First-principles data

When monoclinic LiCo₂S₂O₂ [Cm, monoclinic] is calculated with PET-OMat-S (machine-learned potential), the bulk modulus is 80 GPa.

When the (0001) facet of A-type yttria (11.8 Å film) is calculated with LDA, the electron affinity is 2.48 eV. When Y2O3 (Ia-3) is measured, the electron affinity is 1.84 eV.

We ran r2SCAN on tetragonal lithium gallate (LiGaO₂) [I4₁/amd, tetragonal] (remark: doubtful: it includes the strain energy of another functional's geometry) and found that its formation energy is -2.19 eV per atom.

We ran MACE-MPA-0+D3(BJ) (machine-learned potential) on a neutral vacancy on the oxygen sublattice (site 1 of 2) in tetragonal ordered Hf₀.₅Zr₀.₅SiO₄ [I4̄m2, tetragonal] (36-atom cell, from the pure elements) and found that its formation energy is 5.84 eV.

We ran PBEsol on a neutral Se vacancy in Pb4S2SeTe [P-1] (32-atom cell, from the pure elements) (remark: doubtful) and found that its formation energy is 2.12 eV.

We ran PBEsol on a neutral interstitial hydrogen atom in monoclinic silver diphosphide (AgP₂) [P2₁/c, monoclinic] (24-atom cell, from the pure elements) and found that its formation energy is 1.23 eV.

We ran PET-OMAD-S (machine-learned potential) on CdZn3SeSTe2 [Cm] and found that its volume is 25.6 Å³ per atom.

We ran PBE on zinc substituting for cobalt in rhombohedral Co₃PtSi₄ [R3, rhombohedral] (1 in 12) (remark: doubtful: the average over energy may be far from the value at the Fermi level itself, and can even change the other way) and found that its density of states within about 0.4 eV of the Fermi level is 0.386 states/eV per atom.

When the (10-10) surface of In6SbAs2P3 [P31m] (6.5 Å film) is calculated with r2SCAN, the mean distance to the nearest neighbour is 2.570 Å, the distance between the film's outermost nuclei is 4.846 Å and the shortest distance between two atoms is 2.499 Å.

We ran PBEsol on niobium substituting for tungsten (site 2 of 3) in monoclinic ordered W₀.₅Mo₀.₅Si₂ [P2, monoclinic] (1 in 6) and found that its substitution energy is -0.93 eV.

When tetragonal K₂WBrCl₅ [I4mm, tetragonal] is calculated with PBE, the formation energy is -1.31 eV per atom.

We ran PBEsol on trigonal CuGaSSe [P3m1, trigonal] and found that its density of states within about 0.4 eV of the Fermi level is 0.259 states/eV per atom.